Simulation summary

| compound | system | method | remark | formation enthalpy [eV] |
|---|---|---|---|---|
| chalcopyrite AgInSe2 | Se_Ag× defect, 32-atom host supercell, chemical potentials taken from the elemental phases | LDA | doubtful: it includes the strain energy of another functional's geometry | 1.58 |